Simulation summary

amorphous InGaZnO₄, In atom (bonded to 6 O at 2.14 to 2.38 Å), defect-free, quenched sample 6 by LAK on r²SCAN geometries (remark: such values missed their lab check, which had only other elements; a learned potential made the glass) -> ¹¹⁵In NQCC (C_Q) -202 MHz